{"compound": "an isolated pair of neutral B and Mo atoms", "system": "lowest electronic state found, relative to the separate atoms", "method": "scalar-relativistic MP2", "remark": "not checked against measurements", "interaction energy at a separation of 1.5 Å [eV]": -0.911, "interaction energy at a separation of 1.6 Å [eV]": -1.692}
{"compound": "isolated system of one neutral neon atom and one neutral calcium atom", "system": "lowest-energy electronic solution found, vs. two non-interacting atoms", "method": "scalar-relativistic ωB97M-V", "remark": "not checked against measurements", "interaction energy at a separation of 0.4 Å [eV]": 945.3, "interaction energy at a separation of 0.45 Å [eV]": 706.4, "interaction energy at a separation of 0.5 Å [eV]": 521.2, "interaction energy at a separation of 0.6 Å [eV]": 289.3, "interaction energy at a separation of 0.7 Å [eV]": 170.5, "interaction energy at a separation of 0.8 Å [eV]": 107.2}
{"compound": "isolated system of one neutral iodine atom and one neutral tantalum atom", "system": "lowest-energy electronic solution found, vs. two non-interacting atoms", "method": "scalar-relativistic Hartree-Fock", "remark": "not checked against measurements", "interaction energy at a separation of 0.4 Å [eV]": 8377.1, "interaction energy at a separation of 0.45 Å [eV]": 5783.2, "interaction energy at a separation of 0.5 Å [eV]": 4126.3, "interaction energy at a separation of 0.6 Å [eV]": 2259.4, "interaction energy at a separation of 0.7 Å [eV]": 1296.2, "interaction energy at a separation of 0.8 Å [eV]": 770.5}
{"compound": "isolated system of one neutral arsenic atom and one neutral thallium atom", "system": "lowest-energy electronic solution found, vs. two non-interacting atoms", "method": "scalar-relativistic LDA", "remark": "not checked against measurements; lacks spin-orbit coupling, which matters here", "interaction energy at a separation of 1.8 Å [eV]": 3.442, "interaction energy at a separation of 2 Å [eV]": -0.147, "interaction energy at a separation of 2.2 Å [eV]": -1.546, "interaction energy at a separation of 2.4 Å [eV]": -2.160}
{"compound": "an isolated pair of neutral K and Hf atoms", "system": "lowest electronic state found, relative to the separate atoms", "method": "scalar-relativistic LDA", "remark": "not checked against measurements", "interaction energy at a separation of 0.7 Å [eV]": 579.7, "interaction energy at a separation of 0.8 Å [eV]": 351.2, "interaction energy at a separation of 0.9 Å [eV]": 217.5}
{"compound": "isolated system of one neutral vanadium atom and one neutral selenium atom", "system": "lowest-energy electronic solution found, vs. two non-interacting atoms", "method": "scalar-relativistic ωB97M-V", "remark": "not checked against measurements", "interaction energy at a separation of 0.25 Å [eV]": 8355.9, "interaction energy at a separation of 0.3 Å [eV]": 5446.5, "interaction energy at a separation of 0.35 Å [eV]": 3764.8, "interaction energy at a separation of 0.4 Å [eV]": 2612.0, "interaction energy at a separation of 0.45 Å [eV]": 1817.5, "interaction energy at a separation of 0.5 Å [eV]": 1302.1}
{"compound": "an isolated pair of neutral Ag and Pt atoms", "system": "lowest electronic state found, relative to the separate atoms", "method": "scalar-relativistic MP2", "remark": "not checked against measurements", "interaction energy at a separation of 0.9 Å [eV]": 448.9, "interaction energy at a separation of 1 Å [eV]": 279.8}
{"compound": "isolated system of one neutral boron atom and one neutral bismuth atom", "system": "lowest-energy electronic solution found, vs. two non-interacting atoms", "method": "scalar-relativistic PBE0", "remark": "not checked against measurements", "interaction energy at a separation of 0.5 Å [eV]": 709.1, "interaction energy at a separation of 0.6 Å [eV]": 406.3, "interaction energy at a separation of 0.7 Å [eV]": 240.0}
{"compound": "isolated system of one neutral carbon atom and one neutral calcium atom", "system": "lowest-energy electronic solution found, vs. two non-interacting atoms", "method": "scalar-relativistic LDA", "remark": "not checked against measurements", "interaction energy at a separation of 1.4 Å [eV]": 1.206, "interaction energy at a separation of 1.5 Å [eV]": -0.062, "interaction energy at a separation of 1.6 Å [eV]": -0.864, "interaction energy at a separation of 1.8 Å [eV]": -2.060, "interaction energy at a separation of 2 Å [eV]": -2.721}
{"compound": "an isolated pair of neutral Hg and Pb atoms", "system": "lowest electronic state found, relative to the separate atoms", "method": "scalar-relativistic CCSD(T)", "remark": "not checked against measurements; lacks spin-orbit coupling, which matters here", "interaction energy at a separation of 2 Å [eV]": 5.475, "interaction energy at a separation of 2.2 Å [eV]": 1.924, "interaction energy at a separation of 2.4 Å [eV]": 0.435, "interaction energy at a separation of 2.6 Å [eV]": -0.145, "interaction energy at a separation of 2.8 Å [eV]": -0.330}
{"compound": "isolated system of one neutral copper atom and one neutral bismuth atom", "system": "lowest-energy electronic solution found, vs. two non-interacting atoms", "method": "scalar-relativistic LDA", "remark": "not checked against measurements", "interaction energy at a separation of 0.8 Å [eV]": 515.3, "interaction energy at a separation of 0.9 Å [eV]": 317.8, "interaction energy at a separation of 1 Å [eV]": 198.1}
{"compound": "isolated system of one neutral nitrogen atom and one neutral germanium atom", "system": "lowest-energy electronic solution found, vs. two non-interacting atoms", "method": "scalar-relativistic MP2", "remark": "not checked against measurements", "interaction energy at a separation of 1.5 Å [eV]": -2.603}